DFT results

GGA-PBEsol gives C solute at the Σ5(210)[001] STGB in bcc Mo (one solute atom per 0.89 nm²) (remark: only its sign in r2SCAN was checked against measurements) a Rice-Wang change in cleavage work per impurity atom (negative when embrittling), impurity at its minimum-energy site on either cleaved surface of -0.07 eV.
RPBE predicts that Sb on the Si site at the (103)[010] symmetric tilt grain boundary in C11b WSi2 (one solute atom per 1.00 nm²) (remark: not checked against measurements) has a change in ideal work of separation per segregant atom, Rice-Wang thermodynamic model, segregant remaining at its as-fractured site (negative if embrittling) of -2.14 eV.